Calculated properties

At the r2SCAN+rVV10 level, antipolar orthorhombic (Pbca) ZrO2 with Nd on 6.25% of the cation sites and compensating vacancies on 1.56% of the O sites (clamped to the polar phase's (111) plane at 0% biaxial strain, in its own lowest orientation, one quasi-random Zr30Nd2O63 cell) (remark: not checked against measurements) shows an energy above the polar Pca2_1 film of -7.5 meV per formula unit.
According to r2SCAN+rVV10, vacancy-compensated Sc-doped HfO2 (monoclinic, P21/c) with 12.5% Sc on cation sites and 3.12% vacancies on O sites (clamped to the polar phase's (001) plane at +2% biaxial strain, in its own lowest orientation, one quasi-random Hf28Sc4O62 cell) (remark: not checked against measurements) has an energy above the polar Pca2_1 film of -75.8 meV per formula unit.
According to DFT (LDA), Zn-doped polar orthorhombic ZrO2 (Pca2₁) with Zn on 3.12% of cation sites and charge-compensating vacancies on 1.56% of O sites (clamped to the polar phase's (111) plane at 0% biaxial strain, in its own lowest orientation, one quasi-random Zr31ZnO63 cell) (remark: not checked against measurements) has an energy above the polar Pca2_1 film of 0.0 meV per formula unit.
According to r2SCAN+rVV10, polar orthorhombic Hf0.5Zr0.5O2 (space group Pca2₁) (clamped to the polar phase's (101) plane at -3% biaxial strain, in its own lowest orientation, one quasi-random Hf16Zr16O64 cell) (remark: not checked against measurements) has an energy above the polar Pca2_1 film of 0.0 meV per formula unit.
At the HSE06 on r2SCAN+rVV10 geometries level, Y-doped polar orthorhombic HfO2 (Pca2₁) with Y on 12.5% of cation sites and charge-compensating vacancies on 3.12% of O sites (clamped to the polar phase's (111) plane at -2% biaxial strain, in its own lowest orientation, one quasi-random Hf28Y4O62 cell) (remark: not checked against measurements) shows an energy above the polar Pca2_1 film of -0.3 meV per formula unit.
According to r2SCAN+rVV10, charge-compensated Be-doped tetragonal ZrO2 (P42/nmc) with Be on 3.12% of cation sites and vacancies on 1.56% of O sites (clamped to the polar phase's (111) plane at 0% biaxial strain, in its own lowest orientation, one quasi-random Zr31BeO63 cell) (remark: this method missed its lab check) has an energy above the polar Pca2_1 film of -5.6 meV per formula unit.
At the r2SCAN+rVV10 level, monoclinic (P21/c) HfO2 with N on 3.12% of the anion sites and compensating vacancies on 1.56% of the O sites (clamped to the polar phase's (001) plane at 0% biaxial strain, in its own lowest orientation, Hf32O61N2 cell) (remark: not checked against measurements) shows an energy above the polar Pca2_1 film of -45.6 meV per formula unit.
At the DFT-PBEsol level, Sn-doped t-ZrO2 (P42/nmc, 6.25% Sn on cation sites) (clamped to the polar phase's (001) plane at 0% biaxial strain, in its own lowest orientation, one quasi-random Zr30Sn2O64 cell) (remark: the same calculation in r2SCAN+rVV10 missed its lab check) shows an energy above the polar Pca2_1 film of 28.3 meV per formula unit.
According to DFT (LDA), antipolar orthorhombic (Pbca) Hf0.5Zr0.5O2 with Ca on 6.25% of the cation sites and compensating vacancies on 3.12% of the O sites (clamped to the polar phase's (001) plane at 0% biaxial strain, in its own lowest orientation, one quasi-random Hf15Zr15Ca2O62 cell) (remark: not checked against measurements) has an energy above the polar Pca2_1 film of -14.8 meV per formula unit.
According to DFT-PBEsol, vacancy-compensated Y-doped Hf0.5Zr0.5O2 (monoclinic, P21/c) with 12.5% Y on cation sites and 3.12% vacancies on O sites (clamped to the polar phase's (001) plane at -2% biaxial strain, in its own lowest orientation, one quasi-random Hf14Zr14Y4O62 cell) (remark: not checked against measurements) has an energy above the polar Pca2_1 film of -11.2 meV per formula unit.
At the HSE06 on r2SCAN+rVV10 geometries level, HfO2 (Pbcn, SG 60) with scandium at 6.25% of cation sites, charge neutrality being kept by oxygen vacancies at 1.56% of oxygen sites (clamped to the polar phase's (001) plane at -1% biaxial strain, in its own lowest orientation, one quasi-random Hf30Sc2O63 cell) (remark: not checked against measurements) shows an energy above the polar Pca2_1 film of 6.0 meV per formula unit.
According to DFT (LDA), oxygen-deficient ferroelectric o-phase ZrO2 (Pca2_1), uncompensated, O-site vacancy fraction 1.56% (clamped to the polar phase's (111) plane at -2% biaxial strain, in its own lowest orientation, Zr32O63 cell) (remark: not checked against measurements) has an energy above the polar Pca2_1 film of -0.1 meV per formula unit.
According to DFT (LDA), P42/nmc-phase Hf0.5Zr0.5O2 with 1.56% O-site vacancies left uncompensated (clamped to the polar phase's (111) plane at +2% biaxial strain, in its own lowest orientation, one quasi-random Hf16Zr16O63 cell) (remark: the same calculation in r2SCAN+rVV10 missed its lab check; the tetragonal cell is distorted, and is tetragonal only on average) has an energy above the polar Pca2_1 film of 28.6 meV per formula unit.
According to HSE06 on r2SCAN+rVV10 geometries, Be-doped antipolar orthorhombic Pbca HfO2 with 3.12% Be on the cation sites and 1.56% charge-compensating O vacancies on the O sites (clamped to the polar phase's (111) plane at -2% biaxial strain, in its own lowest orientation, one quasi-random Hf31BeO63 cell) (remark: not checked against measurements) has an energy above the polar Pca2_1 film of -16.1 meV per formula unit.
At the DFT-PBEsol level, charge-compensated Gd-doped tetragonal HfO2 (P42/nmc) with Gd on 12.5% of cation sites and vacancies on 3.12% of O sites (clamped to the polar phase's (111) plane at +2% biaxial strain, in its own lowest orientation, one quasi-random Hf28Gd4O62 cell) (remark: the same calculation in r2SCAN+rVV10 missed its lab check; the tetragonal cell is distorted, and is tetragonal only on average) shows an energy above the polar Pca2_1 film of -17.9 meV per formula unit.
At the DFT (r2SCAN) level, tetragonal (P42/nmc) Hf0.5Zr0.5O2 with Gd on 12.5% of the cation sites and compensating vacancies on 3.12% of the O sites (clamped to the polar phase's (001) plane at 0% biaxial strain, in its own lowest orientation, one quasi-random Hf14Zr14Gd4O62 cell) (remark: the same calculation in r2SCAN+rVV10 missed its lab check; the tetragonal cell is distorted, and is tetragonal only on average) shows an energy above the polar Pca2_1 film of 0.2 meV per formula unit.
At the r2SCAN+rVV10 level, Ba-doped antipolar orthorhombic Pbca ZrO2 with 6.25% Ba on the cation sites and 3.12% charge-compensating O vacancies on the O sites (clamped to the polar phase's (111) plane at 0% biaxial strain, in its own lowest orientation, one quasi-random Zr30Ba2O62 cell) (remark: not checked against measurements) shows an energy above the polar Pca2_1 film of -21.6 meV per formula unit.
According to DFT-PBEsol, La-doped antipolar orthorhombic Pbca HfO2 with 12.5% La on the cation sites and 3.12% charge-compensating O vacancies on the O sites (clamped to the polar phase's (111) plane at 0% biaxial strain, in its own lowest orientation, one quasi-random Hf28La4O62 cell) (remark: not checked against measurements) has an energy above the polar Pca2_1 film of -1.4 meV per formula unit.
At the HSE06 on r2SCAN+rVV10 geometries level, P42/nmc-phase ZrO2 with 3.12% O-site vacancies left uncompensated (clamped to the polar phase's (111) plane at 0% biaxial strain, in its own lowest orientation, Zr32O62 cell) (remark: the same calculation in r2SCAN+rVV10 missed its lab check) shows an energy above the polar Pca2_1 film of 24.2 meV per formula unit.
At the DFT-PBEsol level, monoclinic (P21/c) HfO2 with Mg on 3.12% of the cation sites and compensating vacancies on 1.56% of the O sites (clamped to the polar phase's (001) plane at +2% biaxial strain, in its own lowest orientation, one quasi-random Hf31MgO63 cell) (remark: not checked against measurements) shows an energy above the polar Pca2_1 film of -91.4 meV per formula unit.
At the DFT-PBEsol level, charge-compensated Ga-doped tetragonal ZrO2 (P42/nmc) with Ga on 12.5% of cation sites and vacancies on 3.12% of O sites (clamped to the polar phase's (001) plane at 0% biaxial strain, in its own lowest orientation, one quasi-random Zr28Ga4O62 cell) (remark: the same calculation in r2SCAN+rVV10 missed its lab check; the polar phase is strongly distorted; the tetragonal cell is distorted, and is tetragonal only on average) shows an energy above the polar Pca2_1 film of -20.5 meV per formula unit.
According to HSE06 on r2SCAN+rVV10 geometries, antipolar orthorhombic (Pbca) Hf0.5Zr0.5O2 with Ba on 6.25% of the cation sites and compensating vacancies on 3.12% of the O sites (clamped to the polar phase's (111) plane at -2% biaxial strain, in its own lowest orientation, one quasi-random Hf15Zr15Ba2O62 cell) (remark: not checked against measurements) has an energy above the polar Pca2_1 film of -34.4 meV per formula unit.
According to DFT-PBEsol, Zn-doped polar orthorhombic Hf0.5Zr0.5O2 (Pca2₁) with Zn on 3.12% of cation sites and charge-compensating vacancies on 1.56% of O sites (clamped to the polar phase's (111) plane at +2% biaxial strain, in its own lowest orientation, one quasi-random Zr16Hf15ZnO63 cell) (remark: not checked against measurements) has an energy above the polar Pca2_1 film of 0.0 meV per formula unit.
According to r2SCAN+rVV10, charge-compensated Ca-doped tetragonal HfO2 (P42/nmc) with Ca on 6.25% of cation sites and vacancies on 3.12% of O sites (clamped to the polar phase's (001) plane at 0% biaxial strain, in its own lowest orientation, one quasi-random Hf30Ca2O62 cell) (remark: this method missed its lab check; the tetragonal cell is distorted, and is tetragonal only on average) has an energy above the polar Pca2_1 film of 2.0 meV per formula unit.